* CsPbPO₄ in Pnma, no. 62, at a temperature of 300 K: r²SCAN κL along a 0.67 W/(m K), b-direction phonon thermal conductivity kph 1.1 W/(m K), phonon thermal conductivity parallel to c 0.54 W/(m K)
* LiErW2O8 in P2/c, at 300 K: r²SCAN lattice contribution to the thermal conductivity 1.7 W/(m K), lattice contribution to thermal conductivity in the isotopically pure limit 1.7 W/(m K), lattice thermal conductivity at a grain size of 100 nm 1.5 W/(m K), thermal diffusivity α (lattice only) 0.66 mm²/s, constant-volume heat capacity 2.57 MJ/(m³ K), anharmonic linewidth/frequency (heat-capacity-weighted, %) 4.3
* rhombohedral CrI₃, at a temperature of 300 K: r²SCAN+U+rVV10 lattice contribution to the thermal conductivity 2.4 W/(m K), lattice contribution to thermal conductivity in the isotopically pure limit 2.4 W/(m K), lattice thermal conductivity at a grain size of 100 nm 1.8 W/(m K), thermal diffusivity α (lattice only) 2.1 mm²/s, constant-volume heat capacity 1.16 MJ/(m³ K), anharmonic linewidth/frequency (heat-capacity-weighted, %) 1.1
* V₄Al₂₃ in P6₃/mmc, no. 194, at a temperature of 300 K: r²SCAN (remark: metallic, and in good metals electrons carry most of the heat; the lattice part leaves out scattering by electrons, so may be too high) lattice contribution to the thermal conductivity 3.8 W/(m K), lattice contribution to thermal conductivity in the isotopically pure limit 3.8 W/(m K), lattice thermal conductivity at a grain size of 100 nm 2.9 W/(m K), thermal diffusivity α (lattice only) 1.7 mm²/s, constant-volume heat capacity 2.31 MJ/(m³ K), anharmonic linewidth/frequency (heat-capacity-weighted, %) 1.2
* ScCl₃ in R3̄, no. 148, at a temperature of 300 K: r²SCAN+rVV10 κL along a 3.6 W/(m K), b-direction phonon thermal conductivity kph 3.6 W/(m K), phonon thermal conductivity parallel to c 0.82 W/(m K)
* MnVSbO₆ in Pbcn, no. 60, at a temperature of 300 K: r²SCAN+U κL along a 7.5 W/(m K), b-direction phonon thermal conductivity kph 4.2 W/(m K), phonon thermal conductivity parallel to c 11 W/(m K)
* SrO₂ in C2/c, no. 15, at a temperature of 300 K: r²SCAN lattice contribution to the thermal conductivity 3.7 W/(m K), lattice contribution to thermal conductivity in the isotopically pure limit 3.7 W/(m K), lattice thermal conductivity at a grain size of 100 nm 3.0 W/(m K), thermal diffusivity α (lattice only) 1.6 mm²/s, constant-volume heat capacity 2.31 MJ/(m³ K), anharmonic linewidth/frequency (heat-capacity-weighted, %) 3.6
* Mg₄MnTe₅ in I4̄, no. 82, at a temperature of 300 K: r²SCAN+rVV10 lattice contribution to the thermal conductivity 11 W/(m K), lattice contribution to thermal conductivity in the isotopically pure limit 12 W/(m K), lattice thermal conductivity at a grain size of 100 nm 4.4 W/(m K), thermal diffusivity α (lattice only) 9.4 mm²/s, constant-volume heat capacity 1.19 MJ/(m³ K), anharmonic linewidth/frequency (heat-capacity-weighted, %) 1.0
* åkermanite-type Ba₂CoGe₂O₇, at a temperature of 600 K: r²SCAN+U κL along a 1.4 W/(m K), b-direction phonon thermal conductivity kph 1.4 W/(m K), phonon thermal conductivity parallel to c 1.1 W/(m K)
* HgZnSe2 in Pmn21, at 300 K: r²SCAN+rVV10 κL along a 1.4 W/(m K), b-direction phonon thermal conductivity kph 0.61 W/(m K), phonon thermal conductivity parallel to c 0.99 W/(m K)
* MgTiIrGa in F4̄3m, no. 216, at a temperature of 600 K: r²SCAN lattice contribution to the thermal conductivity 1.7 W/(m K), lattice contribution to thermal conductivity in the isotopically pure limit 1.7 W/(m K), lattice thermal conductivity at a grain size of 100 nm 1.5 W/(m K), thermal diffusivity α (lattice only) 0.64 mm²/s, constant-volume heat capacity 2.66 MJ/(m³ K), anharmonic linewidth/frequency (heat-capacity-weighted, %) 6.0
* Ge-III, at a temperature of 600 K: r²SCAN lattice contribution to the thermal conductivity 8.2 W/(m K), lattice contribution to thermal conductivity in the isotopically pure limit 8.3 W/(m K), lattice thermal conductivity at a grain size of 100 nm 3.5 W/(m K), thermal diffusivity α (lattice only) 4.2 mm²/s, constant-volume heat capacity 1.95 MJ/(m³ K), anharmonic linewidth/frequency (heat-capacity-weighted, %) 1.3
* AgZn₂MnSe₄ in I4̄2m, no. 121, at a temperature of 300 K: r²SCAN (remark: metallic, and in good metals electrons carry most of the heat; the lattice part leaves out scattering by electrons, so may be too high) κL along a 2.9 W/(m K), b-direction phonon thermal conductivity kph 2.9 W/(m K), phonon thermal conductivity parallel to c 2.9 W/(m K)
* AgCrSnSe4 in Imma, at 600 K: r²SCAN lattice contribution to the thermal conductivity 1.4 W/(m K), lattice contribution to thermal conductivity in the isotopically pure limit 1.4 W/(m K), lattice thermal conductivity at a grain size of 100 nm 1.0 W/(m K), thermal diffusivity α (lattice only) 0.84 mm²/s, constant-volume heat capacity 1.71 MJ/(m³ K), anharmonic linewidth/frequency (heat-capacity-weighted, %) 4.3
* Sr₂TiO₃F₂ in P4/nmm, no. 129, at a temperature of 300 K: r²SCAN lattice contribution to the thermal conductivity 3.4 W/(m K), lattice contribution to thermal conductivity in the isotopically pure limit 3.4 W/(m K), lattice thermal conductivity at a grain size of 100 nm 2.8 W/(m K), thermal diffusivity α (lattice only) 1.4 mm²/s, constant-volume heat capacity 2.45 MJ/(m³ K), anharmonic linewidth/frequency (heat-capacity-weighted, %) 4.4
* NbBr₄ in C2/m, no. 12, at a temperature of 300 K: r²SCAN+rVV10 κL along a 0.69 W/(m K), b-direction phonon thermal conductivity kph 4.3 W/(m K), phonon thermal conductivity parallel to c 0.69 W/(m K)